1. monoclinic HfO2 (P21/c), interstitial H next to interstitial N, net spin 0 μB at charge 0 and 1 μB at charge -1: DD-r²SCAN (remark: a lower electronic state was found; one charge is never the lowest (negative U); such values missed their lab check) relaxation energy (charge 0, from the geometry of charge -1) 3.03 eV, Huang Rhys factor (charge 0, from the geometry of charge -1) 52, effective phonon energy (charge 0, along the 0/-1 configuration coordinate) 57 meV, effective phonon energy (charge -1, along the 0/-1 configuration coordinate) 38 meV